At the DFT (r2SCAN) level, the (110) surface of Ta3Ge (P42/n) shows a surface energy per unit area of 2.07 J/m². At the r2SCAN+rVV10 level, the (10-1) surface of (B2P3H12)(BF4) (P1) shows a surface energy per unit area of 0.18 J/m². According to r2SCAN+rVV10, an Al2MgTe4(001) slab (I-42m) has a surface energy per unit area of 0.50 J/m². At the DFT (r2SCAN) level, an Al2RuNi(210) slab (Fm-3m) (no spin) shows a surface energy per unit area of 2.47 J/m². At the r2SCAN+rVV10 level, a Ru3TaC(100) slab (Pm-3m) shows a surface energy per unit area of 2.21 J/m². According to DFT (r2SCAN), the (001) surface of Y4In3SnN4 (P4/nmm) has a surface energy per unit area of 0.20 J/m². At the r2SCAN+rVV10 level, a Hf3NdS6(310) slab (Cmcm) shows a surface energy per unit area of 0.78 J/m². According to r2SCAN+rVV10, a Sb2B3N3(01-11) slab (P321) has a surface energy per unit area of 1.32 J/m². At the DFT (r2SCAN) level, the (010) surface of Ni8Pt (Immm) shows a surface energy per unit area of 2.27 J/m². At the r2SCAN+rVV10 level, a TaNaSe2(0001) slab (P63/mmc) shows a surface energy per unit area of 0.78 J/m². At the r2SCAN+rVV10 level, an IrBaCs2(021) slab (Cmcm) shows a surface energy per unit area of 0.19 J/m². According to DFT (r2SCAN), the (11-3) surface of Zr8Re (C2/m) has a surface energy per unit area of 1.67 J/m².